Calculated properties

low-density a-InGaZnO4 (ρ = 5.24 g/cm³), O atom (bonded to 3 In; 3.95 Å from the defect) at interstitial H (charge -1; as a hydroxyl; nearest metals Zn at 2.4 Å, Zn at 2.4 Å, Ga at 2.6 Å, In at 2.9 Å and In at 3.5 Å) by r2SCAN (remark: not checked against measurements; a learned potential made the glass; it may ionize in a larger cell; metals trap two of the electrons, and in HSE06 such forms are almost never as stable as charge +1; without the cell's charged background, about 0.2 eV higher per unit of positive charge; with the core hole its sign may differ) => O 1s BE shift (initial state only) vs. mean O BE of the defect-free film -0.80 eV, O 1s binding energy shift in the initial-state approximation, relative to the same atom without the defect -0.31 eV